First-principles data

formula; symmetry; system; functional; calculated minimum direct energy gap [eV]; measured
BeAs2; P21/c; (100) surface, 8.4 Å film; HSE06 hybrid DFT; 1.791; -
(001) SnO2 surface; Pnma; 16.9 Å thin film; HSE06 hybrid DFT; 3.298; bulk SnO2 (P42/mnm): band gap 3.6 eV (bulk)
Ba2AuSb; -; (110) film, about 12 Å thick (on the ordered crystal's own axes); HSE06 hybrid DFT; 0.968; -
Mo2N3; Cm; (010) surface, 8.5 Å film; HSE06 hybrid DFT; 0.801; -
(10-11) 4H-Ge surface; -; 7.6-Å-thick slab passivated with hydrogen; DFT (PBEsol); 1.083; -
(010) Ag2GeTe3 surface; Cc; 13.3 Å thin film; HSEsol+SOC; 0.760; -
GaAl2PSb2; Cm; (010) surface, 10.5 Å film; r2SCAN meta-GGA; 1.261; -
(100) Ba2InO3F surface; P4/nmm; 8.3 Å thin film; HSE06 hybrid DFT; 3.167; -
YInSe3; P21/m; -; HSE12; 2.608; -
(100) La2Se3 surface; P2_1/m; 8.2 Å thin film; DFT (PBEsol); 1.474; bulk La2Se3 (I-43d): band gap 2.3 eV
(11-20) ordered Hg0.25Zn0.75S0.25Te0.75 surface; P3m1; 6.4 Å thin film; r2SCAN meta-GGA; 2.026; -
Y2VAsO8; I-4m2; (100) surface, 7.1 Å film; EV93; 3.714; -
AlAsSiS; P3m1; two-dimensional structure, 2-layer; r2SCAN+D3(BJ); 2.126; -
ordered W0.5Mo0.5S0.5Se1.5; P2_1/m; two-dimensional structure, 1L; optB86b-vdW; 1.672; -
MgBeCd2Te4; Cm; -; MS1; 1.698; -
(110) ordered Hf0.5Ti0.5Se2 surface; Imma; 10.3 Å thin film; DFT (PBEsol); 0.157; -